Simulation summary

[r²SCAN] Hg2Zn4S3Se3 [P3m1], Bi substituting for Hg (site 2 of 2), 1 in 8: unit-cell edge length a = 4.023 Å, cell length c = 20.20 Å, mean dopant-site bond length (CN = 4) = 2.736 Å, relative change in volume per atom = 1.669 %